amorphous Si3N4 substrate covered with NH2 at 4.3 per nm² and NH at 4.3 per nm², etch step (*N)2SiF2 + HF(g) + NH3(g) → (*N)SiF3 + *NH + NH3(g) (HF breaking the Si-N back bond, with NH3 as the proton's relay; once the site has reacted with 1 HF), reacting Si: initial d(Si-F) = 1.59, 1.61 Å, d(Si-N) = 1.73, 1.75 Å, 1.75 Å bond broken, 1.16 nm² supercell
functional: r2SCAN+rVV10
remark: not checked against measurements; its edge-sharing tetrahedra may be unusually reactive; one patch of a glass that a learned potential made; one site of one small amorphous model; the surface is metastable, as it has a lower form
energy of the separated products relative to the separated reactants: -1.45 eV
reaction energy from separated reactants to adsorbed products: -1.89 eV
E_des of the gaseous product: 0.44 eV

rutile TiO2/SiO2 (001) superlattice, C2/m, 5:1 cation planes per period, zero-stress geometry, ideal rutile frame with a ≤ b, monodomain, fixed strain, 0 K
functional: r2SCAN+rVV10 with PBEsol's Born charges and ε∞
remark: this method missed its lab check; undoped rutile TiO2 comes out much too soft
isotropic average of the static dielectric tensor: 92.7
ε⊥(ω = 0) normal to the layers: 112
static dielectric constant along a: 82.8
static permittivity εb: 82.8
static dielectric constant along c: 112

SiH3Cl adsorbed on W(110)
functional: detailed balance with unit sticking on rev-vdW-DF2
remark: this method missed its lab check on binding energies; some starts fell apart, so it may be short-lived
log10 of the thermal desorption rate constant k_des in s⁻¹ at 200 °C: -12.5
log10 of the thermal desorption rate constant k_des in s⁻¹ at 300 °C: -7.4
log10 of the thermal desorption rate constant k_des in s⁻¹ at 400 °C: -3.9

S substituting for Si at the coincidence interface of Si-terminated CoSi2(111) with Ru(0001), one solute atom per 0.86 nm², matched at 7:13 surface cells, rotated by 5.2°, Ru strained by 2% and 2%
functional: PBEsol
remark: not checked against measurements; an idealized interface, with no sites tried inside the Ru
ΔE_seg for the lowest-energy segregation site, bulk CoSi2 substitutional reference (negative = attractive): -0.50 eV

H-covered AlN(0001) with a 2×2 N-adatom reconstruction, reaction In(CH3)3(g) + H* → In(CH3)2* + CH4(g) (exchange with a surface group; the molecule's C atom bonds to the surface group's H atom, and the rest of the molecule stays on the surface) at a surface N adatom, 1.00 nm² supercell
functional: r2SCAN+rVV10
remark: not checked against measurements; a higher saddle may lie on the way
barrier height referenced to the adsorbed state: 1.42 eV
saddle-point energy relative to the separated reactants: 0.35 eV
barrier for the back reaction of the adsorbed products: 1.46 eV

OSG (SiCOH) with two methyl groups per three Si atoms (modeled as Si27C18O45H54), reaction Si-CH3 + HF → Si-F + CH4 of one molecule with one Si-CH3 bond, single typical site: bond length 1.83 Å, Si under attack with 3 O and 1 C neighbors, departing C with 3 H and 1 Si neighbors and angles to the bond of 108°, 111° and 113°
functional: transition-state theory on r2SCAN+rVV10
remark: not checked against measurements; the glass is a bond-switching model; no tunnelling or back reaction
decadic logarithm of the kinetic prefactor in s⁻¹ with the zero-point vibrational term at 25 °C: 13.6
lg k at 400 °C (rate constant k in s⁻¹, reactant molecule already beside the bond): -1.1
common logarithm of the rate per bond in s⁻¹ at sorption equilibrium with 1 bar of gas at 400 °C: -4.7
decadic logarithm of the kinetic prefactor in s⁻¹ with the zero-point vibrational term at 400 °C: 12.6
lg k at 900 °C (rate constant k in s⁻¹, reactant molecule already beside the bond): 4.4
common logarithm of the rate per bond in s⁻¹ at sorption equilibrium with 1 bar of gas at 900 °C: -0.3

MoCl4* + Al* → MoCl3* + AlCl* step on the (321) surface of Mo
functional: rev-vdW-DF2
remark: this method missed its lab check; the barrier may be too low, as DFT didn't follow the whole path; a reactant or product has no intact minimum
activation barrier with respect to the separately adsorbed reactants: 0.71 eV

the gas-phase dissociation P2H4 → PH2 + PH2, parent molecule: diphosphane
functional: PBE0-D3(BJ)//ωB97X-D3(BJ)
remark: not checked against measurements
D_0: 2.41 eV

Si5H12 on clean Cu(111), not dissociated, surface concentration 1.14E14 cm-2
functional: r2SCAN+rVV10
remark: partly dissociated, with a bond stretched by over 18%; at best metastable, as a reacted form is lower in r2SCAN+rVV10; some Bader basins are ill defined
Bader charge on the adsorbate (net, positive for electron loss): 0.10 e

amorphous Ti42Si8N50, without spin
functional: RPBE on rescaled r2SCAN cells
remark: not checked against measurements; a learned potential made the glass
ρm: 4.23 g/cm^3

free-standing 2H-MoS2 monolayer with an adsorbed In atom
functional: rev-vdW-DF2
ground-state charge for electron chemical potential at midgap: 1 e

NH3 adsorbed on fluorinated wurtzite ZnO(10-10), with 11.9 F per nm², coverage 0.75 per nm², intact
functional: RPA@PBEsol//r2SCAN+rVV10
remark: not checked against measurements; the surface is metastable, as it has a lower form; a bond of the surface opens
adsorption energy, defined as E(adsorbate/surface) − E(surface) − E(free adsorbate): -1.22 eV